DFT results

AgV<sub>2</sub>AsO<sub>8</sub> (P-3m1) by HSE → calculated smallest direct band-gap energy E<sub>g</sub>,dir 3.47 eV, calculated band-gap energy (incl. SOC) 3.39 eV
C19H14IN (P-1) by r2SCAN+rVV10 → E<sub>form</sub> 0.03 eV per atom
Ra2CoF6 (I4/mmm) by r2SCAN+U → magnetic moment per atom 0.00 Bohr magnetons per atom
Sc<sub>3</sub>Se (I-4) by r²SCAN → nearest-neighbour Sc–Se distance 2.77 Å
YAg<sub>2</sub>SbSe<sub>4</sub> (P2/m) by r²SCAN → bulk modulus divided by modulus of rigidity 3.11, longitudinal sound velocity 3.72 km s⁻¹, speed of sound (transverse waves) 1.77 km s⁻¹, average speed of sound 1.99 km s⁻¹, characteristic Debye temperature Θ 205 K, lower limit of lattice thermal conductivity 0.49 W m⁻¹ K⁻¹
NiPd<sub>3</sub>Zn<sub>4</sub> (I4/mmm) by r²SCAN → free-carrier plasma frequency 6.63 eV, Fermi velocity v<sub>F</sub> (rms) 8.35 ×10⁵ m/s, resistivity–mean free path product (ρλ) 9.87 ×10⁻¹⁶ Ω m², minimum plasma frequency 5.41 eV, largest intraband plasma frequency 7.16 eV, product of resistivity and electron mean free path along the most favourable axis 8.11 ×10⁻¹⁶ Ω m²
C16H10Se4 (P21/c) by r2SCAN+rVV10 → ΔE(VB1–VB2) 0.00 eV
NASICON-type Na<sub>4</sub>Zr<sub>2</sub>Ge<sub>3</sub>O<sub>12</sub> by r²SCAN → elastic constant C<sub>11</sub> 192 GPa, elastic constant C<sub>12</sub> 80.8 GPa, elastic constant C<sub>13</sub> 56.9 GPa, elastic constant C<sub>33</sub> 112 GPa, elastic constant C<sub>44</sub> 51.1 GPa, elastic constant C<sub>14</sub> -4.5 GPa